Calculations on sinoite (disilicon dinitride oxide) (uniaxial strain ε = +1% along [100]) with GW (G₀W₀@PBE) yield a theoretical E_g of 6.9 eV.

With GW (G₀W₀@PBE), we obtain for ordered AlP0.75As0.25 in Amm2 (uniaxial strain ε = +1.2% along [010]) a theoretical E_g of 2.1 eV.

Calculations on InAlN2 in R3m with PBE0@PBE yield a theoretical E_g of 2.6 eV. Experiment gives Al0.5In0.5N (alloy, wurtzite, P63mc) an optical gap of 2.56 eV (film, sputtered on sapphire, degenerate n-type 10^20-10^21 cm-3, Burstein-Moss shifted).

With PBE, we obtain for caesium peroxide (CsO) in Immm a theoretical E_g of 1.6 eV.

Calculations on Cd3SeTe2 in P3m1 (constrained to the Hg3SeTe2 lattice) with HSEsol yield a theoretical E_g of 1.0 eV.

With PBEsol, we obtain for GeSi2 in P3m1 a theoretical E_g of 0.2 eV.

Calculations on CNb6P5 in P2/m with PBE yield a theoretical E_g of 0.0 eV.

Calculations on AlGaIn4N6 in Cm (ε = -3.6% along [100], all other strain components zero) with PBEsol yield a theoretical E_g of 0.6 eV.